Computed values

Within r²SCAN+rVV10, the reaction B-O-H* + AlMe3 → B-O-AlMe2* + CH4 (next cycle's ligand exchange; following O-H* + BCl3 → O-BCl2* + HCl and then O-BCl2* + H2O → O-BCl(OH)* + HCl and then O-BCl(OH)* + H2O → O-B(OH)2* + HCl; the grafted B is bonded to one O of the surface) on α-cristobalite SiO2(101) with a single-silanol density of 4.9 nm⁻² (calculated in a cell of 1.63 square nanometers) (remark: this method missed its lab check on barriers) is found to have an energy barrier relative to the adsorbed reactants of 0.60 eV and an E(TS) − E(separated reactants) of -0.54 eV.